Simulation summary

When Ni19 O20 Os1 (space group P1̄, #2) is calculated with r²SCAN+U, the average volume per atom is 9.3 Å3/atom.

When the (010) surface of MnAu3Sn4 (space group Cmce) is calculated with RPBE, the DFT (RPBE) adsorption energy for H* is 0.23 eV, the *CO adsorption energy ΔE from RPBE is -0.86 eV and the energy of adsorption of H minus that of CO using the Hammer–Hansen–Nørskov revised PBE (RPBE) functional is 1.09 eV.

We ran r²SCAN on the C2 Nb1 Ti1(101̄4) surface (space group R3̄m, #166) and found that its fluorine adsorption energy calculated with the r²SCAN functional is -0.87 eV.

We ran r²SCAN+rVV10 on Cd4 In1 Li8 Sb1 Sn2 Te16 (space group P4̄, #81) and found that its mass density is 4.79 g/cm^3, its formation energy with respect to competing phases is 37 meV/atom and its cohesive energy (E_coh) is 2.83 eV atom⁻¹.

We ran r²SCAN on Fe1 Rh2 Zn1 (space group P4/mmm, #123) and found that its total magnetic moment per atom is 1.15 μB/atom.

We ran r²SCAN on B1 Li2 Ni2 (space group Immm, #71) and found that its elongation of the equilibrium morphology is 1.09, its Wulff shape flatness is 1.51, its Wulff area ratio A_{hkl}/A_total for the dominant form is 30 %, its average surface energy of the equilibrium crystal shape is 1.40 J/m^2, its formation energy E_f of 5 nm NPs is -0.028 eV atom⁻¹ and its sphericity Ψ of the equilibrium particle shape is 0.92.

When I_Te in Ba1 K2 O1 Te1 (space group Imma, #74) is calculated with the study of a defect (r²SCAN, against HSE06's band edges), the defect formation enthalpy at mid-gap EF under the growth conditions most favourable to the defect is -0.30 eV.

When Bi1 Li3 O6 Zn2 (space group P3₁12, #151) is calculated with HSE, the calculated min. direct gap is 3.19 eV.

We ran r²SCAN on Ag3TaO4 (space group I-43m) and found that its ΔEf is -1.37 eV atom⁻¹.

When Al2 Cu1 N4 P1 (space group Pmn2₁, #31) is calculated with r²SCAN, the bulk modulus K is 213 GPa.

When As1 Ta2 (space group P4/nmm, #129) is calculated with r²SCAN, the mass density is 13.60 g/cm^3, the formation energy with respect to competing phases is 75 meV/atom, the cohesive energy (E_coh) is 6.67 eV atom⁻¹ and the DOS at the Fermi level is 0.45 per eV per atom.

When Cd1 Mg1 Se4 Zn2 (space group R3m, #160) is calculated with r²SCAN+rVV10, the total magnetic moment per atom is 0.00 μB/atom.

When Cd1 P4 Zn1 (space group C222₁, #20) is calculated with r²SCAN+rVV10, the total magnetic moment per atom is 0.00 μB/atom.

We ran HSE on Ga3 Ge2 La3 Mg1 O14 (space group P321, #150) and found that its calculated band gap is 5.02 eV.

When Ag1 C12 Hf16 S8 (space group R3̄m, #166) is calculated with r²SCAN, the bulk modulus K is 91 GPa.

We ran r²SCAN on the Mg1 O7 Ti3(1̄21) surface (space group P1̄, #2) and found that its surface energy is 0.96 J/m^2.

When Be6SiCl4F12 (space group I-43m) is calculated with r²SCAN, the total magnetic moment per atom is 0.00 μB/atom.

We ran r²SCAN on the Cs3 S3 Ti1(010) surface (space group P1̄, #2) and found that its surface energy is 0.24 J/m^2.

We ran r²SCAN on the Ra3 Sn2 Te6(011̄2) surface (space group R3̄c, #167) and found that its surface energy is 0.22 J/m^2.

When N6 V5 (space group P6₃/mcm, #193) is calculated with r²SCAN-L, the average volume per atom is 9.0 Å3/atom.

We ran HSE06 with spin-orbit coupling where it matters, averaged at 300 K, over all directions on Ag1 In3 P2 Te2 (space group P4̄m2, #115) and found that its average effective mass of holes with the HSE06 hybrid functional is 0.33 m₀.

We ran r²SCAN on Cu1 La1 Se1 Te1 (space group P3m1, #156) and found that its clamped-ion permittivity ε∞ computed with the r2SCAN functional is 9.20.

When Ga2 Ir5 Ta1 (space group I4/mmm, #139) is calculated with r²SCAN, the average volume per atom is 14.4 Å3/atom.

When Cu1 Fe1 S4 Si1 (space group I4̄, #82) is calculated with r²SCAN, the total magnetic moment per atom is 0.00 μB/atom.

When Li5In2SbTe2S6 (space group P2) is calculated with r²SCAN+rVV10, the average volume per atom is 24.2 Å3/atom.

When In3GaN4 (space group P63mc) is calculated with the study of doping limits (r²SCAN, against HSE06's band edges), the depth of the n-type pinning level below the bottom of the conduction band is -2.49 eV and the p-type Fermi level limit above Ev is 0.27 eV.

When O7 Si4 Te1 (space group P6̄2c, #190) is calculated with r²SCAN, the ΔEf is -2.59 eV atom⁻¹.

We ran the study of a defect (r²SCAN, against HSE06's band edges) on interstitial H in CdAl3Sb3Se (space group R3m) and found that its defect formation enthalpy at mid-gap EF under the growth conditions most favourable to the defect is 1.39 eV.

We ran r²SCAN-L on C9 Mg4 Mo6 Ta6 Zn2 (space group C2/m, #12) and found that its spontaneous magnetization is 0.00 T and its absolute value of the spin polarization at EF is 0.00 %.

We ran GW (G₀W₀@r²SCAN) on brucite Mg(OH)₂ and found that its calculated band gap is 8.37 eV.

We ran HSE on Tl2WO6 (space group P321) and found that its calculated min. direct gap is 2.36 eV.

When B4 Nb3 Pt1 Ru1 (space group Pmmn, #59) is calculated with GGA-PBEsol, the ΔEf is -0.67 eV atom⁻¹.